Formula; Space group; Case; Functional; Remark; Result
monoclinic hafnium(IV) oxide; -; tellurium-for-oxygen substitution, at the O site with 4 Hf neighbors (average distance 2.20 Å), spin moment 1 μB in the +5 charge state and 0 μB in the +4 charge state, with the +5 charge state in a metastable structure; DD-r2SCAN; "it has rearranged away from the named sites; one charge is never the lowest (negative U); an unsure charge correction; the host also self-traps holes; such barriers missed their lab check, and real ones can be far lower"; "classical barrier to hole trapping by the defect in charge state +4, from configuration-coordinate curves 0.01 eV; Marcus barrier height for hole trapping at the defect with charge +4 0.00 eV"
wurtzite gallium mononitride; -; germanium-for-nitrogen substitution, μ_tot(q = +3) = 2 μB, μ_tot(q = +2) = 3 μB; DD-r2SCAN; "one charge is never the lowest (negative U); the same atoms are lower as another defect; the spin is unsure; the carrier changes its orbital on the way; one vibration describes it poorly; from an extrapolated curve; such barriers missed their lab check, and real ones can be far lower"; "classical electron trapping barrier from configuration-coordinate potential energy curves, defect charge +3 before capture 0.36 eV; classical barrier to hole trapping by the defect in charge state +2, from configuration-coordinate curves 0.19 eV"
4H-carborundum; -; interstitial tungsten, μ_tot(q = +4) = 0 μB, μ_tot(q = +3) = 1 μB; r²SCAN; "an unsure charge correction; one charge would lose its carrier to a band; such barriers missed their lab check, and real ones can be far lower"; "classical barrier to hole trapping by the defect in charge state +3, from configuration-coordinate curves 0.27 eV; Marcus barrier height for hole trapping at the defect with charge +3 0.27 eV"
β-Si3N4; P63/m; Hf on Si's site, net spin 0 μB at charge 0 and 1 μB at charge -1; HISS; such barriers missed their lab check, and real ones can be far lower; "classical electron trapping barrier from configuration-coordinate potential energy curves, defect charge 0 before capture 0.07 eV; Marcus electron-capture barrier, q = 0 0.02 eV"
β-gallium sesquioxide; -; interstitial nitrogen, net spin moment: 1 μB for charge +2, 2 μB for charge +1, metastable defect configuration for charge +2; DD-r2SCAN; "the host also self-traps holes; from an extrapolated curve; such barriers missed their lab check, and real ones can be far lower"; classical barrier to hole trapping by the defect in charge state +1, from configuration-coordinate curves 0.00 eV
diamond cubic elemental silicon; -; interstitial iridium, μ_tot(q = +1) = 0 μB, μ_tot(q = 0) = 1 μB; DD-r2SCAN; "the spin is unsure; from an extrapolated curve; such barriers missed their lab check, and real ones can be far lower"; classical barrier to hole trapping by the defect in charge state 0, from configuration-coordinate curves 0.06 eV
bixbyite diindium trioxide; Ia-3; oxygen vacancy paired with interstitial hydrogen, net spin moment: 1 μB for charge +2, 0 μB for charge +1, metastable defect configuration for charge +2; r²SCAN; "one charge is never the lowest (negative U); the pair isn't bound at some charges; one vibration describes it poorly; the carrier changes its orbital on the way; the host also self-traps holes; from an extrapolated curve; such barriers missed their lab check, and real ones can be far lower"; "classical barrier to hole trapping by the defect in charge state +1, from configuration-coordinate curves 0.78 eV; Marcus barrier height for hole trapping at the defect with charge +1 0.18 eV"
wurtzite zinc monoxide; P63mc; nitrogen-for-oxygen substitution, μ_tot(q = +3) = 2 μB, μ_tot(q = +2) = 1 μB; r²SCAN; "one charge is never the lowest (negative U); one charge would lose its carrier to a band; such barriers missed their lab check, and real ones can be far lower"; classical barrier to hole trapping by the defect in charge state +2, from configuration-coordinate curves 0.32 eV
monoclinic zirconium(IV) oxide; P21/c; rhenium-for-zirconium substitution, net spin moment: 0 μB for charge -3, 1 μB for charge -4, metastable defect configuration for charge -3; r²SCAN; "one charge is never the lowest (negative U); a lower electronic state was found; the host also self-traps holes; from an extrapolated curve; such barriers missed their lab check, and real ones can be far lower"; classical barrier to hole trapping by the defect in charge state -4, from configuration-coordinate curves 2.32 eV
cubic gallium monoarsenide; -; silicon-for-gallium substitution paired with an arsenic vacancy, net spin moment: 0 μB for charge +2, 1 μB for charge +1, metastable defect configuration for charge +2; HSE; "one charge is never the lowest (negative U); the pair isn't bound at some charges; one vibration describes it poorly; such barriers missed their lab check, and real ones can be far lower"; classical barrier to hole trapping by the defect in charge state +1, from configuration-coordinate curves 0.05 eV
diamond-cubic germanium; -; lattice vacancy paired with interstitial fluorine, μ_tot(q = 0) = 1 μB, μ_tot(q = -1) = 2 μB; HISS; "the spin is unsure; from an extrapolated curve; such barriers missed their lab check, and real ones can be far lower"; classical barrier to hole trapping by the defect in charge state -1, from configuration-coordinate curves 0.32 eV
indium gallium zinc oxide; P2/m; gallium–oxygen divacancy, ordered cation arrangement, O site bonded to 2 Ga and 2 Zn at 1.99 Å on average, net magnetization 2 μB (q = +1), 1 μB (q = 0); HISS; "one charge is never the lowest (negative U); from an extrapolated curve; such barriers missed their lab check, and real ones can be far lower"; "classical electron trapping barrier from configuration-coordinate potential energy curves, defect charge +1 before capture 0.27 eV; classical barrier to hole trapping by the defect in charge state 0, from configuration-coordinate curves 0.01 eV"